Computed values

VRh₂Ir [Ama2, #40] / vdW-DF-cx (remark: doubtful: it includes the strain energy of another functional's geometry) / formation enthalpy: -0.4 eV/atom
Li₂InI₃ [P4̄m2, #115], 4 GPa / PBEsol+D3(BJ) / average volume per atom: 27 Å3/atom